Calculations on a shorted capacitor of polar (Pca21) ZrO2 (111) between Ru(0001) electrodes (6 cation planes thick, hcp Ru strained to fit the film, abrupt single-domain model, polarization counted from cubic fluorite, polarized from bottom to top, with one O vacancy just above cation plane 4 from the bottom (by its place in the cubic fluorite), on a site that is fourfold in the bulk, one per 46 Å², neutral cell) with PBEsol on r²SCAN+rVV10 geometries (remark: not checked against measurements) yield a formation energy of a vacancy with respect to O₂ at 0 K, without correction of 5.87 eV.

Calculations on the recoil ejection of F from the surface of fluorinated rutile GeO2(110), with 5.6 terminal F and 5.6 bridging F per nm² (F recoil perpendicular to and away from the surface, outermost site, 1 F–Ge surface bond, cell area 1.07 nm², 0 K) with r²SCAN molecular dynamics (remark: not checked against measurements; from the kinematics of one elastic head-on hit from behind, so not a sputtering threshold) yield a He ion energy required to give the threshold recoil in a head-on elastic collision of 9.17 eV, a Ne ion energy required to give the threshold recoil in a head-on elastic collision of 5.28 eV, an Ar ion energy required to give the threshold recoil in a head-on elastic collision of 6.03 eV, a Kr ion energy required to give the threshold recoil in a head-on elastic collision of 8.75 eV, a Xe ion energy required to give the threshold recoil in a head-on elastic collision of 11.9 eV and an electron beam energy at the knock-on threshold of 43.8 keV.

With r²SCAN, we obtain for Fe on N's site in Ti2N (P42/mnm) (rich limits set by the pure elements or spontaneous vacancies, ignoring other compounds) (remark: not checked against measurements) a solution energy of Fe under Ti-rich conditions, relative to bulk Fe of 2.37 eV and a solution energy of Fe under N-rich conditions, relative to bulk Fe of 6.78 eV.

With r²SCAN on HSE06 geometries, we obtain for Be on Ga's site next to S on O's site in beta-Ga2O3 (C2/m) (charge 0, spin 1/2, on the Ga site with 4 O at a mean 1.84 Å and the O site with 3 Ga at a mean 1.91 Å, about Cs symmetry, nucleus: S with 1 Be at 2.17 Å and 2 Ga at 2.32 Å, part of the defect and with the most spin) (remark: this charge is never the stable one) a quadrupole coupling constant (QCC) eQV_zz/h for sulfur-33 of -33.4 MHz and an integrated spin magnetization in the atom's Voronoi volume of 0.685 electrons.

Calculations on the conversion of SiHF₂(SiH₃) and NH₂OH to SiHF₂(ONH₂) and SiH₄ in an aqueous medium (1 molar in pure water, molecules treated as undissociated, explicit solvent omitted) with DLPNO-CCSD(T)/CBS//B3LYP-D4 plus ωB97M-V/SMD solvation (remark: checked against only a few measurements) yield a change in Gibbs energy on reaction at 25 °C of -115.2 kJ/mol.

With ωB97M-V//ωB97X-D3(BJ), we obtain for the gas-phase dissociative ionization e⁻ + Cr(CO)4(NMe3) → Cr(CO)4 + NMe3⁺ + 2 e⁻ (remark: not checked against measurements) a thermochemical reaction threshold ΔE(0 K) of 9.14 eV.

Calculations on the band of the symmetric C-H stretch of CH3 bonded to N (one mode per cell) at the reacting site after the step SiMe3(NMe2) → SiMe3* + NMe2* on bare monoclinic ZrO2(-111) (1.3 nm² cell) with rev-vdW-DF2 (remark: the product may have lower forms) yield an average interatomic distance in the bonds that stretch of 1.109 angstrom.

Calculations on a near-interface hydrogen interstitial in Al₂O₃/4H-SiC(0001) (interface 2, 4H-SiC(000-1) (C face) against a-Al₂O₃, site 2.4 Å into the Al₂O₃, nearest neighbours 1 O for charge +1 and 2 Al for charge -1) with HSE06 (remark: one site in one model; the H stays a proton, with its electrons on the stack's own atoms; its depth differs with its charge; this method missed its lab check) yield a U_eff (q = 0) of -4.22 eV.

Calculations on the band of the bend of OH bonded to Si (mixed with the Si-O stretch of OH bonded to Si; motion of the slab's own bonds; the 2nd highest in wavenumber of 3 such; one mode per cell) at the reacting site before the step Hf-O-H* + TiCl4 → Hf-O-TiCl3* + HCl (earlier: HfCl4 binds at O-H and loses Cl as HCl, then H2O replaces the grafted group's Cl with OH, releasing HCl (three times)) on α-cristobalite SiO2(101) with 4.9 single silanols per nm² (1.6 nm² cell) with rev-vdW-DF2 (remark: not checked against measurements) yield an out-of-plane IR intensity per cell of 3.3 km/mol.

With r²SCAN, we obtain for complex of one oxygen vacancy and 2 hydrogen atoms near the a-Al₂O₃/a-SiO₂ interface (at a depth of 5.2 Å in amorphous Al₂O₃ from interface 1) (remark: one site in one model; not checked against measurements) a total binding energy with respect to 2 isolated H atoms (positive = stable), with the charge state held at 0 of 6.13 eV and a total binding energy with respect to 2 isolated H atoms (positive = stable), Fermi level at the a-Al₂O₃ conduction band edge of 5.84 eV.

Calculations on Al(Me-amd) adsorbed on Al/Ru-terminated RuAl(110) (Me-amd: N,N'-dimethylacetamidinate) with optB88-vdW//rev-vdW-DF2 (remark: the same calculation in rev-vdW-DF2 missed its lab check) yield a ΔE_f [Al(s), CH₄(g), NH₃(g), H₂(g) reference] of 1.47 eV.

With optB88-vdW//rev-vdW-DF2, we obtain for CH₃NH(ads) → CH₃(ads) + NH(ads) on Ni₂Al₃(10-11) with Al termination (remark: not checked against measurements) a ΔE of reaction with adsorbates at infinite separation of -0.82 eV.

Calculations on inward transport of boron atoms at the (100)-oriented molybdenum surface (boron at 1.3 atoms per nm², moving from its lowest energy minimum at depths up to 2.15 Å to its lowest at depths of 2.15 to 4.3 Å) with RPBE on rescaled rev-vdW-DF2 geometries (remark: not checked against measurements; a host atom moved far off its site; metastable, as a structure with a displaced host atom lies lower; not the effective barrier, as the route passes a lower minimum that would trap the atom) yield a saddle-point energy relative to the initial site, ZPE not included of 2.31 eV.

With HSE06, we obtain for diffusion of interstitial indium in boron nitride (BN) (F-43m, No. 216) (path: the lowest for long-range travel, charge +1) (remark: not checked against measurements) an activation barrier for hopping of 6.45 eV, an activation volume for migration (positive when the barrier increases with pressure) of 0.5 Å3, a rate of change of the diffusion barrier with equibiaxial tensile strain in the (001) plane, lowest value over orientations of -51 meV/%, a highest slope of migration energy vs. tensile biaxial strain in the (001) plane among hop orientations of 30 meV/%, a min. dE_m/dε over orientations (uniaxial stress ∥ [110], tensile ε > 0) of -192 meV/% and a largest (most positive) strain coefficient of the migration energy among orientations, under uniaxial tension along [110] of 223 meV/%.

With r²SCAN+rVV10, we obtain for the reaction Hf(Me2amd)* + F* + H(Me2amd)(g) → Hf(Me2amd)2* + HF(g) (Me2amd = N,N'-dimethylacetamidinate) at a top Hf atom (originally bonded to 6 F; already out on the surface, 6.3 Å from its lattice site) on fluorinated monoclinic HfO2(-111), with 18.3 F per nm² (in a rebuilt form of the surface, 1.31 nm² cell) (remark: not checked against measurements; includes a rearrangement of the surface; the surface has many rebuilt forms, and lower ones may exist; the surface is metastable, as it has a lower form) a reaction energy for uptake of the ligand of -0.72 eV.

With PBEsol ΔSCF on r²SCAN+rVV10 geometries, we obtain for a surface Ta atom (bonded to H and 10 Ta, and to C and Al of the adsorbate; level with the adsorbate-free surface's top heavy atom) beside reacted AlMe2(OiPr) (split into C5H12AlO (on Ta) and H (on Ta)) on bare Ta(110) (coverage 0.81 per nm²) (remark: its lab check passed, but had no case like this; other products may be lower) a Ta 4f7/2 binding energy (referenced to the Fermi level, calibrated to one measured line) of 21.84 eV and a Ta 4f7/2 relative binding energy (substrate line set to zero) of 0.28 eV.